Calculated properties

optB86b-vdW+U run on jacobsite (Mn ferrite) finished: largest spin moment on one atom = 4.372 μB; vs observed: ordered moment = 4.6 μB (spinel, powder, for Mn, 4.2 K, mean over tetrahedral A site, about 81% Mn, rest Fe, neutron diffraction)
HSEsol run on BVO4 (I-4, #82), under uniaxial strain of +1.6% in the [110] direction finished: theoretical band gap = 4.3 eV
PBE run on rutile titania (P42/mnm, #136), under uniaxial strain of -0.8% in the [001] direction (remark: doubtful) finished: hole mass (harmonic mean over directions) = 4.170 m_e; vs observed: unstrained TiO2 (anatase, I41/amd): hole mass = 0.8 m_e
PET-OMAD-S (machine-learned potential) run on 312 MAX phase Ti3C2Ge, under biaxial strain of +2.4% in the (0001) plane, other dimensions fixed finished: energy relative to the unstrained cell = 17.44 meV/atom, mean in-plane stress, positive in tension = 9.237 GPa
r2SCAN+rVV10 run on Mo (molybdenum) (Fm-3m, #225) (remark: doubtful: the cell is unstable against strain in DFT) finished: elastic constant C11 = 92.58 GPa, elastic constant C12 = 341.0 GPa, elastic constant C44 = -34.64 GPa
MACE-MPA-0 (machine-learned potential) run on Ba2AlTaO6 (barium aluminum tantalate) (Fm-3m, #225), starting from the C2/m structure finished: formation energy = -3.1 eV/atom
PBE run on Ba2ZrTiO6 (P4mm, #99) (remark: doubtful: it includes the strain energy of another functional's geometry) finished: formation energy = -3.2 eV/atom
r2SCAN run on PbH2GeO4 (I-42d, #122) finished: mean electron effective mass = 1.98 m_e